formula & space group & functional & result \\
\hline
BaMgGa3 & Cmcm & DFT (r2SCAN) & σ_abs/V for a small spherical nanoparticle in water at λ = 400–700 nm 15 μm²/μm³; σ_abs/V for a small spherical nanoparticle in water at λ = 700–1350 nm 6.5 μm²/μm³ \\
CuAu-ordered GaAlAs2 & P-4m2 & hybrid DFT (HSE06) & computed electronic band gap 1.9 eV \\